DFT results

| crystal | system | functional | remark | energy with respect to the AbbA BaC stacking configuration [meV per unit cell] | vertical distance between the nearest atomic planes of adjacent layers [Å] |
|---|---|---|---|---|---|
| monolayer MgBr2 on monolayer GaSe in antiparallel AbbA CbA stacking | sites labeled bottom to top, uppercase for anions and lowercase for cations, strained to the same lattice parameter | rev-vdW-DF2 | not checked against measurements; sensitive to the choice of valence shells | -1.99 | 3.250 |
| a bilayer of PtSSe (S-Pt-Se from the bottom) on GaS midway between AbbA BaC and AbbA CbA stacking | sites lettered from the bottom, anions in capitals, strained to a common lattice | optB86b-vdW | not checked against measurements; sensitive to the choice of valence shells | 11.99 | 3.096 |